Simulation summary

[rev-vdW-DF2] Zr(CH3)Cp2 adsorbed on Al-terminated D023-ZrAl3(110): shortest Zr-Al distance (adsorbate Zr, surface Al) = 2.93 Å, shortest C-Al distance (adsorbate C, surface Al) = 2.20 Å, length of the longest Zr-C bond within the adsorbed species = 2.53 Å, intramolecular Zr–H bond length of the adsorbed species = 2.11 Å, length of the longest C-C bond within the adsorbed species = 1.43 Å
[LAK on r2SCAN geometries] non-crystalline In-Ga oxide of metal composition In:Ga = 1:5, O atom (bonded to 2 In and 1 Ga; 3.06 Å from the defect) at an O vacancy (charge +2; the missing O was bonded to 3 Ga; nearest metals Ga at 1.9 Å, Ga at 1.9 Å, Ga at 2.0 Å, Ga at 3.5 Å and Ga at 3.6 Å) (remark: such values missed their lab check; a learned potential made the glass): ¹⁷O quadrupole coupling C_Q (eQV_zz/h) = 5.21 MHz
[r2SCAN on HSE06 geometries] hafnium zirconate (space group Pc), complex of Al incorporated on the Hf sublattice and Y incorporated on the Zr sublattice, polar orthorhombic phase, Hf and Zr in alternate (001) planes, charge -1, spin 1/2, about C1 symmetry, nucleus: Zr with 7 O at 2.00 to 2.31 Å, 3.2 Å from the atom with the most spin (remark: this charge is never the stable one): e²qQ/h (⁹¹Zr) = 45.3 MHz, spin-up minus spin-down electron count in the atom's Voronoi cell = -0.003 electrons
[one-shot HSE06 on r2SCAN+rVV10 orbitals and geometries] a free-standing (001) film of 6 cation layers cut from polar orthorhombic (Pca21) ZrO2, polar axis c, 1×2 cell, with 2 × (OH⁻ added on the positive face and H⁺ added on the negative face), doped with 2 Dy for Zr and 1 O vacancy per 53 Å² cell, dopants in the outermost cation layer at the polarization's negative face (remark: not checked against measurements): solution energy per Dy, taking up bixbyite Dy2O3 and giving off monoclinic ZrO2 = -0.343 eV per Dy
[r2SCAN+rVV10] AlN(10-10), with one OH on each top Al and one H on each top N, gain peak (mostly the antisymmetric C-H stretch of CH3 bonded to N) in the infrared difference spectrum (after less before, reacting groups only, field normal to the surface, 20 cm-1 line width) of the step O-H* + Hf(NMe2)4 → O-Hf(NMe2)3* + HNMe2, 0.9 nm² cell (remark: not checked against measurements; noisy force constants; the product may have lower forms): ΔI_IR gained per cell (equal-height single line) = 21 km/mol
[ωB97M-V/SMD//B3LYP-D4] the aqueous cleavage of the Si-O bond of Si(OH)2F-OSi(OH)3 (a cluster model of SiO2) by acid hydrolysis with H3O⁺, 2 further explicit waters, etchant at 1 mol/L, associative path (remark: this method missed its lab check; probably too high, as the hydronium must stay beside the bond): gas-phase electronic contribution to ΔG‡ at 25 °C = -27.7 kJ mol⁻¹, contribution of implicit solvation to the free energy of activation at 25 °C = 43.4 kJ mol⁻¹, zero-point component ΔE_ZPE of the Gibbs activation energy at 25 °C = 8.1 kJ mol⁻¹, thermal enthalpy correction to ΔG‡ (excluding ZPE) at 25 °C = -6.0 kJ mol⁻¹, entropy correction (-TΔS) to the Gibbs activation energy at 25 °C = 65.2 kJ mol⁻¹
[optB88-vdW//rev-vdW-DF2] reaction Mo(N(CH3)2)4* → Mo(N(CH3)2)3* + N(CH3)2* on Mo(110) precovered with 11.4 Si per nm², lateral cell area: 1.75 nm² (remark: the same calculation in rev-vdW-DF2 missed its lab check on clean surfaces' barriers; the surface itself rearranges; DFT didn't follow the whole path): E_a,app (from the gas-phase reactant) = -1.30 eV
[DFT (r2SCAN)] cadmium(II) telluride, P incorporated on the Te sublattice, charge -1, atom: Cd with 1 P at 2.51 Å and 3 Te at 2.90 Å, 2.5 Å from the defect: ground-state q_Bader(Cd) = 0.60 e, Bader charge difference Δq of Cd (defective minus pristine crystal) = 0.00 e